the reaction RuCp2* → Ru(cyclo[CCHCHCHCH])(Cp)* + H* on Ru(0001) precovered with 3.8 NH per nm² (surface cell area 1.59 nm²) was studied in r²SCAN+rVV10//rev-vdW-DF2 (remark: the same calculation in rev-vdW-DF2 missed its lab check on clean surfaces' barriers; it binds differently on the clean surface), where its energy of the transition state less that on the clean surface, both relative to the gas equals 0.60 eV.